| compound | method | remark | activation barrier from the adsorbed reactant [eV] |
|---|---|---|---|
| CHNH₂(a) → NH₂(a) + CH(a) on the platinum (111) surface | rev-vdW-DF2 | this method missed its lab check | 1.27 |